DFT results

compound	symmetry	functional	result	experimental value
VRhPdAu	P4mm	r2SCAN	bulk modulus 184 GPa	-
MgNi3As2	C2/m	r2SCAN	electrons per atom (filled shells, Ni 3d) 8.9; band centre from the Fermi level (filled shells, Ni 3d) -2.14 eV; electrons per atom (filled shells, As 4s) 1.7; band centre from the Fermi level (filled shells, As 4s) -12.29 eV; electrons per atom (filled shells, As 4p) 4.0; band centre from the Fermi level (filled shells, As 4p) -4.82 eV	-
ordered CaMg<sub>1.5</sub>Zn<sub>0.5</sub>	P6<sub>3</sub>/mmc	r2SCAN	shear modulus 22.6 GPa; Young's modulus 55.7 GPa; Poisson ratio 0.23; density 2.35 g/cm³; hydrostatic bulk modulus 34.8 GPa; universal anisotropy index 0.03	-
Pt<sub>3</sub>Cu<sub>8</sub>	C2/m	r2SCAN	interband ε2 (0.5 eV) 67; interband ε2 (0.75 eV) 49; interband ε2 (1 eV) 38; interband ε2 (1.25 eV) 30; interband ε2 (1.5 eV) 24; interband ε2 (2 eV) 17	-
HfIr2Pt	P4/mmm	r2SCAN	electrons per atom (filled shells, Hf 5d) 3.0; band centre from the Fermi level (filled shells, Hf 5d) -3.57 eV; electrons per atom (filled shells, Ir 5d) 7.9; band centre from the Fermi level (filled shells, Ir 5d) -3.08 eV; electrons per atom (filled shells, Pt 5d) 8.8; band centre from the Fermi level (filled shells, Pt 5d) -4.16 eV	-
Sr<sub>3</sub>IrIn<sub>3</sub>Ge<sub>2</sub>	P-62m	r2SCAN	states at the Fermi level per eV per atom of its element (Sr 4d) 0.58; states at the Fermi level per eV per atom of its element (Ir 5d) 0.75; states at the Fermi level per eV per atom of its element (In 5s) 0.080; states at the Fermi level per eV per atom of its element (In 5p) 0.67; states at the Fermi level per eV per atom of its element (Ge 4s) 0.019; states at the Fermi level per eV per atom of its element (Ge 4p) 0.57	-
K2BaS12O12	P2/c	r2SCAN	electrons per atom (filled shells, O 2p) 4.9; band centre from the valence band top (filled shells, O 2p) -3.55 eV	-
RhCu<sub>3</sub>Al<sub>4</sub>	P4/mmm	r2SCAN	states at the Fermi level 0.33 per eV per atom	-
Hf<sub>2</sub>MoAl	P4/mmm	r2SCAN	permittivity at 633 nm (ε1) 10; permittivity at 633 nm (ε2) 19	-
Ta<sub>3</sub>B<sub>2</sub>	P4/mbm	r2SCAN	shear modulus 199 GPa; Young's modulus 479 GPa; Poisson ratio 0.21; density 14.9 g/cm³; hydrostatic bulk modulus 272 GPa; universal anisotropy index 0.07	density 15 g/cm³ (X-ray)
Np<sub>2</sub>Co<sub>2</sub>In	P4/mbm	r2SCAN	quadrupole coupling size (In) 152 MHz; highest NQR line (In) 25.4 MHz	-
Cu5Ge2	R3m	r2SCAN	mean Bader charge (Cu) 0.02 e; mean Bader charge (Ge) -0.06 e	-